crystal  space group  case  functional  result
Si  -  complex of substitutional Au and H in an interstitial position, charge -1, spin 1/2, about C1 symmetry  HSE06 hybrid DFT  sum of Au atomic spin populations 0.16 electrons; sum of H atomic spin populations 0.02 electrons; sum of Si atomic spin populations 0.82 electrons
α-quartz SiO2  P3221  Au on Si's site, charge -2, spin 1/2, about C1 symmetry  PBEsol on HSE06 geometries  sum of Au atomic spin populations 0.53 electrons; sum of O atomic spin populations 0.45 electrons; sum of Si atomic spin populations 0.02 electrons
beta-Si3N4  -  Au replacing Si, charge +1, spin 1, about C1 symmetry  DD-PBE0 on HSE06 geometries  sum of Au atomic spin populations 0.33 electrons; sum of N atomic spin populations 1.63 electrons; sum of Si atomic spin populations 0.04 electrons
monoclinic HfO2  -  Au replacing Hf, charge -2, spin 1/2, about C1 symmetry  DD-PBE0 on HSE06 geometries  sum of Au atomic spin populations 0.55 electrons; sum of Hf atomic spin populations 0.02 electrons; sum of O atomic spin populations 0.43 electrons
InGaZnO4  P2/m  Au on Ga's site, Ga and Zn ordered in rows, charge +1, spin 1/2, about Cs symmetry  r²SCAN on HSE06 geometries  sum of Au atomic spin populations 0.25 electrons; sum of Ga atomic spin populations -0.01 electrons; sum of In atomic spin populations 0.00 electrons; sum of O atomic spin populations 0.71 electrons; sum of Zn atomic spin populations 0.05 electrons
O1 Zn1  -  Au replacing Zn, charge 0, spin 1/2, about Cs symmetry  HSE06 hybrid DFT  sum of Au atomic spin populations 0.48 electrons; sum of O atomic spin populations 0.49 electrons; sum of Zn atomic spin populations 0.03 electrons